[GGA-PBEsol] a 3-atom Rh cluster on bare Si(100), with buckled dimers (p(2×2)), lowest form found, including any reaction with the surface (remark: the same calculation in r2SCAN+rVV10 missed its lab check; an atom lies within the surface; it reacts with the surface, and a lower structure may well be missing): energy released per atom when isolated adatoms aggregate into the cluster (positive if exothermic) = 0.61 eV, energy per atom relative to the bulk metal = -0.44 eV, E_b/n relative to isolated gas-phase atoms (positive = bound) = 7.11 eV
[RPBE] Cu4 cluster adsorbed on clean RuO2(110), minimum-energy configuration found, non-reacted with the surface (remark: the same calculation in r2SCAN+rVV10 missed its lab check; the slab's magnetism may be an artefact): energy released per atom when isolated adatoms aggregate into the cluster (positive if exothermic) = 0.71 eV, energy required to detach a single atom from the cluster onto the bare surface as an isolated adatom = 0.99 eV, energy per atom relative to the bulk metal = 0.61 eV, E_b/n relative to isolated gas-phase atoms (positive = bound) = 2.43 eV, dissociation energy into adsorbed 2-atom and 2-atom clusters = 0.28 eV
[rev-vdW-DF2] adsorbed rhodium cluster of 3 atoms on single-layer MoSe2, minimum-energy configuration found, non-reacted with the surface (remark: the same calculation in r2SCAN+rVV10 missed its lab check; rests on an intact structure that is metastable against reacting with the surface): energy released per atom when isolated adatoms aggregate into the cluster (positive if exothermic) = 0.46 eV, energy required to detach a single atom from the cluster onto the bare surface as an isolated adatom = 0.81 eV, energy per atom relative to the bulk metal = 2.65 eV, E_b/n relative to isolated gas-phase atoms (positive = bound) = 3.46 eV
[GGA-PBEsol] a 5-atom Bi cluster on bare α-Al2O3(0001), lowest form found, unreacted with the surface (remark: the same calculation in r2SCAN+rVV10 missed its lab check): energy released per atom when isolated adatoms aggregate into the cluster (positive if exothermic) = 1.51 eV, energy required to detach a single atom from the cluster onto the bare surface as an isolated adatom = 1.06 eV, E_b/n relative to isolated gas-phase atoms (positive = bound) = 2.51 eV, dissociation energy into adsorbed 3-atom and 2-atom clusters = 1.20 eV
[GGA-PBEsol] Pt_4 on Ru(0001)-(2×2)-O (0.25 ML, hcp sites), minimum-energy configuration found, non-reacted with the surface (remark: the same calculation in r2SCAN+rVV10 missed its lab check; a larger cell may hold a lower, longer shape; rests on an intact structure that is metastable against reacting with the surface): energy released per atom when isolated adatoms aggregate into the cluster (positive if exothermic) = 0.39 eV, energy required to detach a single atom from the cluster onto the bare surface as an isolated adatom = 0.44 eV, energy per atom relative to the bulk metal = 0.89 eV, dissociation energy into adsorbed 2-atom and 2-atom clusters = 0.82 eV
[HSE06+D3(BJ)//r²SCAN+rVV10] adsorbed Rh2 cluster on the basal plane of monolayer 1T-SnS2, minimum-energy configuration found, non-reacted with the surface (remark: the same calculation in r2SCAN+rVV10 missed its lab check; rests on an intact structure that is metastable against reacting with the surface; the flat form isn't level): energy released per atom when isolated adatoms aggregate into the cluster (positive if exothermic) = -0.59 eV, energy required to detach a single atom from the cluster onto the bare surface as an isolated adatom = -1.18 eV, E_b/n relative to isolated gas-phase atoms (positive = bound) = 3.66 eV
[RPBE] Cu2 cluster adsorbed on clean TiN(100), minimum-energy configuration found, non-reacted with the surface (remark: the same calculation in r2SCAN+rVV10 missed its lab check): energy released per atom when isolated adatoms aggregate into the cluster (positive if exothermic) = 0.37 eV, energy required to detach a single atom from the cluster onto the bare surface as an isolated adatom = 0.74 eV, energy per atom relative to the bulk metal = 1.37 eV, E_b/n relative to isolated gas-phase atoms (positive = bound) = 1.67 eV
[RPBE] a 3-atom Ru cluster on Mo(110), lowest form found, unreacted with the surface (remark: the same calculation in r2SCAN+rVV10 missed its lab check): energy released per atom when isolated adatoms aggregate into the cluster (positive if exothermic) = 0.02 eV, energy required to detach a single atom from the cluster onto the bare surface as an isolated adatom = 0.14 eV, energy per atom relative to the bulk metal = 0.19 eV, E_b/n relative to isolated gas-phase atoms (positive = bound) = 5.79 eV
[rev-vdW-DF2] Ni_6/h-BN monolayer, minimum-energy configuration found, non-reacted with the surface (remark: the same calculation in r2SCAN+rVV10 missed its lab check; a cluster changed between flat and heaped in this method; the flat form isn't level): energy released per atom when isolated adatoms aggregate into the cluster (positive if exothermic) = 1.68 eV, energy required to detach a single atom from the cluster onto the bare surface as an isolated adatom = 2.16 eV, energy per atom relative to the bulk metal = 2.06 eV, dissociation energy into adsorbed 4-atom and 2-atom clusters = 2.66 eV, dissociation energy into adsorbed 3-atom and 3-atom clusters = 2.76 eV
[r²SCAN+rVV10] 6-atom gold cluster supported on the bare (10-10) surface of wurtzite ZnO, minimum-energy configuration found, non-reacted with the surface (remark: this method missed its lab check; a larger cell may hold a lower, longer shape): energy released per atom when isolated adatoms aggregate into the cluster (positive if exothermic) = 1.11 eV, energy required to detach a single atom from the cluster onto the bare surface as an isolated adatom = 1.75 eV, energy per atom relative to the bulk metal = 0.94 eV, E_b/n relative to isolated gas-phase atoms (positive = bound) = 2.87 eV, dissociation energy into adsorbed 4-atom and 2-atom clusters = 0.77 eV, dissociation energy into adsorbed 3-atom and 3-atom clusters = 2.09 eV
[rev-vdW-DF2] Rh cluster with 4 atoms on a free-standing MoS2 single layer containing V_S at one in 16 top S sites, minimum-energy configuration found, non-reacted with the surface (remark: the same calculation in r2SCAN+rVV10 missed its lab check; each separated part has a vacancy of its own; rests on an intact structure that is metastable against reacting with the surface): energy released per atom when isolated adatoms aggregate into the cluster (positive if exothermic) = -0.49 eV, energy required to detach a single atom from the cluster onto the bare surface as an isolated adatom = -0.90 eV, dissociation energy into adsorbed 2-atom and 2-atom clusters = 0.00 eV
[RPBE] a 3-atom Co cluster on Ta(110), lowest form found, unreacted with the surface (remark: the same calculation in r2SCAN+rVV10 missed its lab check): energy released per atom when isolated adatoms aggregate into the cluster (positive if exothermic) = -0.08 eV, energy required to detach a single atom from the cluster onto the bare surface as an isolated adatom = -0.14 eV, energy per atom relative to the bulk metal = 0.06 eV, E_b/n relative to isolated gas-phase atoms (positive = bound) = 4.29 eV
[r²SCAN+rVV10] 6-atom copper cluster supported on bare β-Si3N4(0001), minimum-energy configuration found, non-reacted with the surface (remark: this method missed its lab check; the surface is metastable, as it has a lower form): energy released per atom when isolated adatoms aggregate into the cluster (positive if exothermic) = 0.16 eV, energy required to detach a single atom from the cluster onto the bare surface as an isolated adatom = -0.02 eV, energy per atom relative to the bulk metal = 0.30 eV, E_b/n relative to isolated gas-phase atoms (positive = bound) = 3.84 eV, dissociation energy into adsorbed 4-atom and 2-atom clusters = 0.18 eV, dissociation energy into adsorbed 3-atom and 3-atom clusters = 0.43 eV
[r²SCAN+rVV10] Pt_2 on clean W-terminated WC(0001), minimum-energy configuration found, non-reacted with the surface (remark: this method missed its lab check): energy released per atom when isolated adatoms aggregate into the cluster (positive if exothermic) = 0.02 eV, energy required to detach a single atom from the cluster onto the bare surface as an isolated adatom = 0.05 eV, energy per atom relative to the bulk metal = -0.61 eV, E_b/n relative to isolated gas-phase atoms (positive = bound) = 6.72 eV
[GGA-PBEsol] Ir5 cluster adsorbed on clean AlN(10-10), minimum-energy configuration found, non-reacted with the surface (remark: the same calculation in r2SCAN+rVV10 missed its lab check; a larger cell may hold a lower, longer shape): energy released per atom when isolated adatoms aggregate into the cluster (positive if exothermic) = 1.71 eV, energy required to detach a single atom from the cluster onto the bare surface as an isolated adatom = 2.35 eV, energy per atom relative to the bulk metal = 2.15 eV, E_b/n relative to isolated gas-phase atoms (positive = bound) = 6.23 eV, dissociation energy into adsorbed 3-atom and 2-atom clusters = 2.14 eV
[GGA-PBEsol] Ir_2 cluster on α-cristobalite SiO2(101) functionalized with F at 4.9 per nm², minimum-energy configuration found, non-reacted with the surface (remark: the same calculation in r2SCAN+rVV10 missed its lab check; an atom lies within the surface; rests on an intact structure that is metastable against reacting with the surface): energy released per atom when isolated adatoms aggregate into the cluster (positive if exothermic) = 1.54 eV, energy required to detach a single atom from the cluster onto the bare surface as an isolated adatom = 3.07 eV